Simulation summary

Q: What does ωB97M-V//r2SCAN+rVV10 give for the reaction O-SiMe2(NMe2)* + H2O2 → O-SiMe(NMe2)(OMe)* + H2O (oxidant's insertion; following O-H* + SiMe2(NMe2)2 → O-SiMe2(NMe2)* + HNMe2; the grafted Si is bonded to one O of the surface) on α-cristobalite SiO2(101) surface with a single-silanol density of 4.9 nm⁻² (slab model with a 1.63 nm² lateral cell) (remark: not checked against measurements; a structure isn't fully relaxed)?
A: The barrier height referenced to the adsorbed state is 2.64 eV, the ΔE‡ measured from the infinitely separated reactants is 1.98 eV and the E_b,rev referenced to the adsorbed products is 6.34 eV.

Q: What does LAK on r2SCAN geometries give for the 24 Ga atoms in amorphous InGaZnO4 (cooled at 3 K/ps) (defect-free, quenched sample 5) (remark: such values missed their lab check; a learned potential made the glass)?
A: The all-site mean magnitude of C_Q (eQV_zz/h) for ⁷¹Ga is 15.6 MHz, the mean absolute value of C_Q (eQV_zz/h) for ⁷¹Ga in the 19 GaO4 units is 16.3 MHz and the mean absolute value of C_Q (eQV_zz/h) for ⁷¹Ga in the 4 GaO5 units is 14.5 MHz.